Computed values

Calculations on MgSnAsP (I2_12_12_1) with DFT (r2SCAN) yield a lattice thermal conductivity along the most conductive direction at room temperature (BTE, r2SCAN) of 13.88 W m-1 K-1.
Calculations on Al2GeTe (I-42d) with DFT (r2SCAN) yield a lattice thermal conductivity along the most conductive direction at room temperature (BTE, r2SCAN) of 22.91 W m-1 K-1.
With DFT (r2SCAN), we obtain for RbCuHfSe3 (P21/m) a lattice thermal conductivity along the most conductive direction at room temperature (BTE, r2SCAN) of 2.29 W m-1 K-1.
Calculations on AlGeO3 (P-31m) (temperature: 300, grain: 5) with DFT (r2SCAN) yield a lattice thermal conductivity along the most conductive direction at room temperature (BTE, r2SCAN) of 50.60 W m-1 K-1, a direction-averaged phonon thermal conductivity of the isotopically pure crystal at room temperature from the Boltzmann transport equation with r2SCAN of 46.37 W m-1 K-1, a Γ_4ph/Γ_total of heat-carrying phonons at room temperature (r2SCAN, BTE) of 2.0 %, a phonon mean free path at which the normalized cumulative κL reaches 0.5 (BTE with r2SCAN, T = 300 K) of 207.3 nm, a phononic thermal conductivity κph parallel to the crystallographic a axis at room temperature from the BTE at the r2SCAN level of 50.60 W m-1 K-1 and a b-axis lattice thermal conductivity at room temperature from the Boltzmann transport equation with r2SCAN of 50.60 W m-1 K-1.
Calculations on PbBAsO5 (P3_1) with DFT (r2SCAN) yield a lattice thermal conductivity along the most conductive direction at room temperature (BTE, r2SCAN) of 2.20 W m-1 K-1.
Calculations on Sc2GeTe4 (C2/m) (temperature: 300) with DFT (r2SCAN) yield a lattice thermal conductivity along the most conductive direction at room temperature (BTE, r2SCAN) of 1.28 W m-1 K-1, a direction-averaged phonon thermal conductivity of the isotopically pure crystal at room temperature from the Boltzmann transport equation with r2SCAN of 0.96 W m-1 K-1, a Γ_4ph/Γ_total of heat-carrying phonons at room temperature (r2SCAN, BTE) of 20.0 %, a phonon mean free path at which the normalized cumulative κL reaches 0.5 (BTE with r2SCAN, T = 300 K) of 10.3 nm, a phononic thermal conductivity κph parallel to the crystallographic a axis at room temperature from the BTE at the r2SCAN level of 0.68 W m-1 K-1 and a b-axis lattice thermal conductivity at room temperature from the Boltzmann transport equation with r2SCAN of 1.28 W m-1 K-1.
Calculations on weberite-type Y3TaO7 (C222_1) with DFT (r2SCAN) yield a lattice thermal conductivity along the most conductive direction at room temperature (BTE, r2SCAN) of 3.16 W m-1 K-1.
With DFT (r2SCAN), we obtain for chalcopyrite CuBSe2 (I-42d) a lattice thermal conductivity along the most conductive direction at room temperature (BTE, r2SCAN) of 7.97 W m-1 K-1.
Calculations on CaAlSiH (P3m1) with DFT (r2SCAN) yield a lattice thermal conductivity along the most conductive direction at room temperature (BTE, r2SCAN) of 9.30 W m-1 K-1.
With DFT (r2SCAN), we obtain for La4Ti3O12 (R-3) a lattice thermal conductivity along the most conductive direction at room temperature (BTE, r2SCAN) of 2.88 W m-1 K-1.
Calculations on CaBiO3 (R3) with DFT (r2SCAN) yield a lattice thermal conductivity along the most conductive direction at room temperature (BTE, r2SCAN) of 3.81 W m-1 K-1.
Calculations on KLaSe2 (R-3m) with DFT (r2SCAN) yield a lattice thermal conductivity along the most conductive direction at room temperature (BTE, r2SCAN) of 5.17 W m-1 K-1.